DFT results

## trigonal K₂Mg₂Si₂O₇ (10-10) (space group P-31m), d_slab = 8.8 Å
r2SCAN+rVV10 results
surface energy σ: 1.0 J/m2

## rhombohedral dizirconium carbide (Zr₂C) (space group R-3m), (11-20)-oriented surface, d_slab = 6.6 Å
MS0 results
remark: doubtful: it includes the strain energy of another functional's geometry
surface energy σ: 2.5 J/m2

## monoclinic Pd₈Cu₂In (100) (space group C2/m), d_slab = 13.2 Å
r2SCAN+rVV10 results
remark: doubtful: it includes the strain energy of another functional's geometry
surface energy σ: 2.1 J/m2

## rhombohedral cadmium(II) sulfide (CdS) (space group R3m), (11-20)-oriented surface, d_slab = 4.1 Å
r2SCAN+D3(BJ)-ATM results
surface energy σ: 0.5 J/m2

## tetragonal Rb₂PdH₂ (001) (space group I4/mmm), d_slab = 6.3 Å
PBEsol results
surface energy σ: 0.1 J/m2

## ZnBi2O6 (space group P-31m), (10-11) surface, 9.7 Å film
optPBE-vdW results
remark: doubtful: it includes the strain energy of another functional's geometry
surface energy σ: 0.7 J/m2

## trigonal Ir₃Si₂ (11-20) (space group P-3m1), d_slab = 4.0 Å
PET-OMat-S (machine-learned potential) results
surface energy σ: 2.2 J/m2

## LaYRuCu (space group F-43m), (110) surface, 4.9 Å film
PBEsol results
surface energy σ: 0.8 J/m2

## tetragonal Sc₂ZrIn (100) (space group I4/mmm), d_slab = 6.6 Å
MACE-MPA-0 (machine-learned potential) results
surface energy σ: 1.3 J/m2

## orthorhombic MgScGa (001) (space group Pnma), d_slab = 8.3 Å
BEEF-vdW results
remark: doubtful: it includes the strain energy of another functional's geometry
surface energy σ: 1.2 J/m2

## orthorhombic SrAgAl₂Si (010) (space group Imm2), d_slab = 6.6 Å
HSE06 results
remark: doubtful: it includes the strain energy of another functional's geometry
surface energy σ: 0.9 J/m2

## B2 AgCd (110), d_slab = 14.1 Å
PET-MAD-S 1.6 (machine-learned potential) results
surface energy σ: 0.8 J/m2

## hexagonal LiC₆ (10-10) (space group P6/mmm), d_slab = 7.5 Å
PET-OMat-S (machine-learned potential) results
surface energy σ: 3.8 J/m2

## monoclinic Sc₃Se₂S₂ (110) (space group C2/m), d_slab = 3.5 Å
PBEsol results
surface energy σ: 0.9 J/m2

## AgAuCuSn (space group P21/m), (001) surface, 10.4 Å film
r2SCAN results
surface energy σ: 0.6 J/m2

## Ti5Fe4Rh (space group P4/mmm), (110) surface, 6.2 Å film
SevenNet-0 (machine-learned potential) results
surface energy σ: 1.9 J/m2

## Sr3Ni3Ga4 (space group R3m), (11-20) surface, 10.3 Å film
PBEsol results
surface energy σ: 1.1 J/m2

## rhombohedral Zr₃C (11-20) (space group R-3m), d_slab = 9.7 Å
r2SCAN results
surface energy σ: 2.1 J/m2

## monoclinic MnPt₂Cu₆ (100) (space group C2/m), d_slab = 10.5 Å
r2SCAN results
remark: not the ground state
surface energy σ: 1.9 J/m2

## In3BiSe (space group P21/m), (100) surface, 13.0 Å film
HISS+SOC results
remark: doubtful: it includes the strain energy of another functional's geometry
surface energy σ: 0.4 J/m2

## Na2PdH6 (space group Fm-3m), (111) surface, 4.2 Å film
r2SCAN-L results
remark: doubtful: it includes the strain energy of another functional's geometry
surface energy σ: 0.2 J/m2

## InSb3Se6 (space group P21/m), (010) surface, 6.1 Å film
r2SCAN results
remark: doubtful: it includes the strain energy of another functional's geometry
surface energy σ: 0.4 J/m2

## monoclinic RuAsTe (001) (space group P2₁/c), d_slab = 5.9 Å
rSCAN results
remark: doubtful: it includes the strain energy of another functional's geometry
surface energy σ: 1.0 J/m2

## clinocervantite (antimony(III,V) oxide), (001)-oriented surface, d_slab = 9.1 Å
PBEsol results
surface energy σ: 1.3 J/m2

## beta-molybdenum monoboride (100), d_slab = 4.7 Å
r2SCAN+SOC results
remark: doubtful: it includes the strain energy of another functional's geometry
surface energy σ: 3.9 J/m2

## orthorhombic Zr₂MoSi₆ (001) (space group C222), d_slab = 13.4 Å
r2SCAN results
surface energy σ: 1.7 J/m2

## tetragonal FePt₄Pd₄ (110) (space group I4/mmm), d_slab = 17.4 Å
optPBE-vdW results
remark: doubtful: it includes the strain energy of another functional's geometry
surface energy σ: 1.7 J/m2

## Mg6Pd2Zn (space group P-3m1), (11-20) surface, 4.6 Å film
r2SCAN results
surface energy σ: 0.8 J/m2

## rhombohedral Ta₆NbCo₆ (10-11) (space group R-3m), d_slab = 12.6 Å
MACE-MPA-0 (machine-learned potential) results
surface energy σ: 2.7 J/m2

## cubic NbW₃ (110) (space group Fm-3m), d_slab = 4.5 Å
WC results
remark: doubtful: it includes the strain energy of another functional's geometry
surface energy σ: 3.3 J/m2

## rhombohedral CdZn₄S₂Se₃ (11-20) (space group R3m), d_slab = 7.9 Å
mBEEF results
remark: doubtful: it includes the strain energy of another functional's geometry
surface energy σ: 0.3 J/m2

## monoclinic VPd₂NiGe₂ (001) (space group P2₁/m), d_slab = 21.6 Å
PET-OMat-S (machine-learned potential) results
surface energy σ: 1.7 J/m2